DFT results

Crystal  Case  Method  Remark  Base-10 logarithm of the zero-point-corrected forward rate in s⁻¹ at 125 °C  Base-10 logarithm of the zero-point-corrected forward rate in s⁻¹ at 400 °C  log10 of the backward rate constant in s⁻¹, including ZPE correction, at 125 °C  log10 of the backward rate constant in s⁻¹, including ZPE correction, at 400 °C
Si dangling bond back-bonded to three O atoms near the interface of SiO2 on Si0.75Ge0.25(001) strained to Si  3.6 Å into the amorphous SiO2 from interface 2, total charge 0, reaction: Si-H → bare Si + H on a nearby anion  r2SCAN + transition-state theory with a kT/h prefactor  one path at one site in one model; the same calculation in HSE06 missed its lab check  -33.2  -14.1  0.2  5.6
O vacancy near the interface of SiO2 on the (0001) and (000-1) faces of 4H-SiC  0.9 Å into the amorphous SiO2 from interface 1, the Si face, (0001), of 4H-SiC against SiO2, total charge 0, reaction: Si-Si + H2 → Si-H + H-Si  HISS + transition-state theory with a kT/h prefactor  one path at one site in one model; may include a change elsewhere in the stack; not checked against measurements  -7.0  1.4  -20.9  -6.9
interfacial Si dangling bond (O₂Si back-bonds) at the Si(001)/SiO2 interface, structural model 2  0.9 Å into the amorphous SiO2 from interface 1, total charge 0, reaction: Si-H → bare Si + H in a nearby bond  HISS + transition-state theory with a kT/h prefactor  one path at one site in one model; more than one step, with one saddle converged; the same calculation in HSE06 missed its lab check  -27.9  -11.0  8.0  10.2
near-interface Si dangling bond (back bonds: 2 Si, 1 O) in a HfO2/SiO2/Si(001) stack  0.6 Å into the Si from interface 1, the upper (001) face of Si against SiO2, total charge 0, reaction: Si• + H2O → Si-OH + H  RPBE + transition-state theory with a kT/h prefactor  one path at one site in one model; the released atom ends up bonded, not free; an end point may not be fully relaxed; not checked against measurements  -9.4  0.0  6.2  9.2